At the r²SCAN level, SrMg2Au4Zn [R-3m] shows a ρλ figure of merit along the worst transport axis of 31.9 ×10⁻¹⁶ Ω m².
At the HSE06 level, As₇In₈Sb [F4̄3m] shows a calculated Eg^SOC of 0.07 eV.